MoRu2Al (P4/mmm) / PBEsol / elastic constant C13 217.2 GPa / elastic constant C33 363.2 GPa / elastic constant C44 167.6 GPa / Poisson's ratio (Hill average) 0.288 / longitudinal speed of sound in a polycrystal 6.675 km/s / transverse speed of sound in a polycrystal 3.642 km/s
MgCd4S5 (I-4m2, no. 119) / PBEsol / elastic constant C13 54.39 GPa / elastic constant C33 71.96 GPa / elastic constant C44 26.22 GPa / Poisson's ratio (Hill average) 0.368 / longitudinal speed of sound in a polycrystal 4.415 km/s / transverse speed of sound in a polycrystal 2.015 km/s
AgGaGeSe4 (I-4, no. 82) / PBEsol / elastic constant C13 30.94 GPa / elastic constant C33 55.98 GPa / elastic constant C44 28.35 GPa / Poisson's ratio (Hill average) 0.268 / longitudinal speed of sound in a polycrystal 3.371 km/s / transverse speed of sound in a polycrystal 1.898 km/s
HfNbCN (P4/mmm) / r2SCAN / elastic constant C13 133.1 GPa / elastic constant C33 561.4 GPa / elastic constant C44 152.8 GPa / Poisson's ratio (Hill average) 0.239 / longitudinal speed of sound in a polycrystal 7.101 km/s / transverse speed of sound in a polycrystal 4.159 km/s
Zr2AuZn (P4/mmm) / PBEsol / elastic constant C13 123.4 GPa / elastic constant C33 165.6 GPa / elastic constant C44 67.94 GPa / Poisson's ratio (Hill average) 0.378
SrRhO6I (P312, no. 149) / PBEsol / elastic constant C13 57.96 GPa / elastic constant C33 110.3 GPa / elastic constant C44 42.18 GPa / Poisson's ratio (Hill average) 0.304 / longitudinal speed of sound in a polycrystal 5.466 km/s / transverse speed of sound in a polycrystal 2.899 km/s
RuIrGa2 (P4/mmm, no. 123) / r2SCAN / elastic constant C13 167.2 GPa / elastic constant C33 374.6 GPa / elastic constant C44 107.0 GPa / Drude plasma energy (mean over directions) 6.534 eV / Drude plasma energy (in the basal plane) 6.565 eV / Drude plasma energy (along c) 6.471 eV
Mn5Ge (P-3m1, no. 164) / PBEsol / elastic constant C13 94.30 GPa / elastic constant C33 370.8 GPa / elastic constant C44 53.39 GPa / largest spin moment on one atom 2.143 μB / Poisson's ratio (Hill average) 0.369 / longitudinal speed of sound in a polycrystal 5.481 km/s